Simulation summary

Rb2SeF6 (Fm-3m) by r2SCAN => net spin moment 0.0 μ_B/atom